- Au12Ge (space group Im-3), (001) surface, 7.7 Å film: PBEsol surface energy γ 1.02 J m-2
- Sc2Zn3Si (space group Fmmm), neutral Si vacancy, 36-atom cell, from the pure elements: PET-OMat-S (machine-learned potential) formation energy E_f 2.06 eV
- In2AlN2As (space group P3m1), Se-on-As substitution, 1 in 4: HSE06 mean density of states in a window of roughly ±0.4 eV centred on E_F 0.057 states/eV per atom
- (11-20)-oriented Mg2Cd3S3Se2 surface (space group R3m), 6.2 Å film: PBEsol surface energy γ 0.47 J m-2
- MoFe2Al intermetallic (space group Fm-3m), (110) surface, 10.2 Å film: PBEsol (remark: not the ground state) surface energy γ 2.52 J m-2
- fergusonite lutetium orthoniobate, Pb-on-Lu substitution, 1 in 4: PET-OMat-S (machine-learned potential) substitution energy E_sub 7.87 eV
- Fe4NiAl3 intermetallic (space group Cmmm): LDA mean density of states in a window of roughly ±0.4 eV centred on E_F 1.355 states/eV per atom, spin polarization near the Fermi level -7.61 %, max. atomic spin moment m_s 0.186 Bohr magnetons
- titanium niobium nitride Ti2Nb3N5 (space group I4/mmm), (110) surface, 6.5 Å film: HSE06 electron work function 2.63 eV
- magnesium indium nitride Mg2InN (space group R-3m), neutral Mg on the In site, 28-atom cell, from the pure elements: SOGGA (remark: doubtful: it includes the strain energy of another functional's geometry) formation energy E_f 0.16 eV
- Ti4TaCo5 intermetallic (space group P4/mmm), (101) surface, 11.4 Å film: BEEF-vdW electron work function 4.19 eV
- barium lead iodide BaPbI, sheet: r2SCAN valence band maximum below the vacuum level 4.58 eV
- (11-20)-oriented CuSiAsS surface (space group R3m), 5.6 Å film: LDA electron work function 5.43 eV
- Sr2MnS2F2 (space group P-4m2), Fe substituting for Mn, 1 in 4: optB88-vdW (remark: doubtful: it includes the strain energy of another functional's geometry) substitution energy E_sub 0.91 eV
- calcium iridium oxide Ca4IrO6 (space group R-3c), Sn-on-Ir substitution, 1 in 4: PBEsol net spin magnetisation per cell 3 Bohr magnetons, max. atomic spin moment m_s 0.526 Bohr magnetons
- 2H-chromium disulfide: HSE06 calculated maximum gap around the Fermi energy 0.923 eV, calculated energy gap between occupied and unoccupied states 0.923 eV
- Hg3SeTe2 (space group P3m1), neutral Te vacancy defect (site 1 of 4), 36-atom cell: r2SCAN (remark: doubtful: the cell, or its vacuum, may be too small for this result) avg. 1NN radial relaxation around the defect (+ outward, − inward) -0.291 Å, largest displacement of a host atom 2.819 Å